Calculated properties

ScPb2 [P6222], (21-31) surface plane by DFT (r2SCAN) => surface energy σ 0.63 J m⁻²
Sr6Ge2OS [P21/c], (11-1) surface plane by DFT (r2SCAN) => surface energy σ 0.74 J m⁻²
Sr3PbGa2Ta2O12 [R-3], (01-12) surface by DFT (r2SCAN) => surface energy σ 1.30 J m⁻²
Li6MgZnP [P3m1], (10-11) surface by DFT (r2SCAN) => surface energy σ 0.59 J m⁻²
CdVO3Cl [Pnma], (100) surface plane by r2SCAN+rVV10 => surface energy σ 0.17 J m⁻²
RbW3Te3 [P63/m], (11-20) surface by r2SCAN+rVV10 => surface energy σ 0.34 J m⁻²
half-Heusler ZrIrAs, (110) surface plane by DFT (r2SCAN) => surface energy σ 1.81 J m⁻²
BiZn8InSn2O8 [Cm], (001) surface plane by r2SCAN+rVV10 => surface energy σ 1.10 J m⁻²
TiTaFeCoAs2 [Pmn21], (010) surface plane, non-spin-polarized by DFT (r2SCAN) => surface energy σ 2.15 J m⁻²
YCdAsSe [C2/m], (11-2) surface plane by r2SCAN+rVV10 => surface energy σ 0.71 J m⁻²
Ba3SnO5 [P4/mmm], (001) surface plane by DFT (r2SCAN) => surface energy σ 0.54 J m⁻²
Cd2TeS [P-4m2], (110) surface plane by r2SCAN+rVV10 => surface energy σ 0.48 J m⁻²